DFT results

Calculations on Li2MnO2 (P-3m1) with PBEsol+U yield a largest spin moment on one atom of 4.555 μB. Calculations on tetragonal AsNa₃Se₄ (P4̄2₁c) with DFT-LDA (remark: doubtful: it includes the strain energy of another functional's geometry) yield a formation energy of -0.65 eV/atom. With revPBE, we obtain for a (001)-oriented surface of monoclinic ordered Ge₀.₅Sn₀.₅O₂ (P2₁/c) (7.7 Å thick) (remark: doubtful: it includes the strain energy of another functional's geometry) a surface energy of 1.18 J/m2. With GGA-PBE, we obtain for a (112̄0)-oriented surface of rhombohedral Al₃As₄Ga₂Sb (R3m) (6.2 Å thick) a computed band gap of 0.28 eV.